{"formula": "PtU2C2", "sg": "I4/mmm", "case": "Sr at the U position, 1 of 10 replaced", "xc": "BEEF-vdW", "density of states within about 0.4 eV of the Fermi level [states/eV per atom]": 1.558, "spin polarisation near the Fermi level [%]": 66.33, "net spin moment of the cell [μB]": 12, "largest spin moment on one atom [μB]": 1.426}